## ferric vanadate (F-43m, no. 216)
PBE+U results
enthalpy of formation: -2.10 eV atom⁻¹
experiment: FeVO4 (P-1): formation enthalpy = -277.72 kcal/mol (298 K)

## OsHg (P4/mmm, no. 123)
r²SCAN results
enthalpy of formation: 1.15 eV atom⁻¹

## Lu2CdSe4 (Fd-3m)
r2SCAN+rVV10 results
enthalpy of formation: -1.71 eV atom⁻¹

## BaPuF6 (C2, no. 5)
r²SCAN results
enthalpy of formation: -4.04 eV atom⁻¹

## TiZn (P4/mmm, no. 123)
r2SCAN+rVV10 results
enthalpy of formation: -0.27 eV atom⁻¹

## NbS3-I (P-1)
HSEsol results
enthalpy of formation: -0.97 eV atom⁻¹

## NaCuZnS2 (P2/m, no. 10)
r²SCAN results
enthalpy of formation: -0.86 eV atom⁻¹

## K2ThP2 (P-3m1)
r2SCAN+rVV10 results
enthalpy of formation: -0.90 eV atom⁻¹

## SrPtSi (P63/mmc, no. 194)
r²SCAN results
enthalpy of formation: -0.97 eV atom⁻¹

## HfOsSi (P4/nmm, no. 129)
r²SCAN results
enthalpy of formation: -0.68 eV atom⁻¹

## RaIBr (P4/nmm, no. 129)
r2SCAN+rVV10 results
enthalpy of formation: -2.30 eV atom⁻¹

## Li4Mo3O8 (R3m, no. 160)
r²SCAN results
enthalpy of formation: -2.21 eV atom⁻¹

## Mg2Ru3TaO12 (I41md, no. 109)
r²SCAN results
enthalpy of formation: -1.87 eV atom⁻¹

## GdAs (Fm-3m)
r²SCAN results
enthalpy of formation: -1.75 eV atom⁻¹
experiment: formation enthalpy = -74.4 kcal/mol (NaCl structure)

## BiSi2BO4(BO3)2 (C2, no. 5)
r²SCAN results
enthalpy of formation: -2.47 eV atom⁻¹

## Mg2BN2H (C2/m, no. 12)
r²SCAN results
enthalpy of formation: -0.84 eV atom⁻¹